First-principles data

DFT-r2SCAN predicts that interstitial Fe (Fe_i) diffusion in ferroelectric orthorhombic hafnium(IV) oxide (path: the lowest for long-range travel along one line, charge 0) (remark: the supercell may bias an open shell's anisotropy; not checked against measurements) has an energy barrier to migration with the cell volume changed hydrostatically by -1.5% of 1.638 eV, an energy barrier to migration with the cell volume changed hydrostatically by +1.5% of 1.557 eV, a hopping barrier for (001) biaxial strain of -2% of 1.748 eV, a hopping barrier for (001) biaxial strain of +2% of 1.470 eV, a migration barrier E_m, uniaxially stressed along [100] to -1% strain of 1.652 eV and a migration barrier E_m, uniaxially stressed along [100] to +1% strain of 1.541 eV.